Simulation summary

## Gd₂Nb₂PO₇ in P1, close dopant pair
HSE06 results
remark: doubtful: it includes the strain energy of another functional's geometry
pair binding energy (negative = bound): -3.859 eV

## AlPt₁₃Pd₂ in Amm2, close dopant pair
HSE06 results
remark: doubtful: it includes the strain energy of another functional's geometry
pair binding energy (negative = bound): 0.302 eV

## Ga5SnP2As2Sb2 in Cm, middle pair
PBEsol results
remark: doubtful
pair binding energy (negative = bound): -0.018 eV

## CoRh₇Al₈ in I4/mmm, close dopant pair
HSE06 results
remark: doubtful: it includes the strain energy of another functional's geometry
pair binding energy (negative = bound): -0.034 eV